According to r2SCAN, C2NbZr in R-3m has a plasma energy ħω_p of 5.7 eV, a Fermi-surface rms of the electron group velocity of 0.70 ×10⁶ m/s, a logarithmic moment ω_ln of the Eliashberg function of 32 meV, a root-mean-square phonon energy ħω_2 weighted by electron–phonon coupling of 45 meV, an electron-phonon coupling constant λ times mean square phonon energy of 1300 meV² and a phonon energy at 50% of the integrated e-ph coupling strength λ of 27 meV.

At the r2SCAN level, AgCNS in C2/c shows an average self-force constant of Ag of 68 N/m, an average self-force constant of C of 771 N/m, an average self-force constant of N of 635 N/m and an average self-force constant of S of 223 N/m.

At the r2SCAN+U level, InO4W in Cmmm shows a linear strain along a (%) per 1% increase in volume of 0.33, a Δb/b (%) per 1% ΔV/V of 0.49 and a percent expansion of the c axis for 1% volume expansion of 0.18.

According to r2SCAN, Sc3Se4 in Cmmm has a plasma energy ħω_p of 3.4 eV, a Fermi-surface rms of the electron group velocity of 0.59 ×10⁶ m/s, a spin-summed density of states at the Fermi energy of 0.29 per eV per atom, an electron–phonon coupling constant λ of 0.23, an electron–phonon transport coupling constant λ_tr of 0.30 and a phonon energy at which the cumulative transport electron-phonon coupling reaches half its total of 21 meV.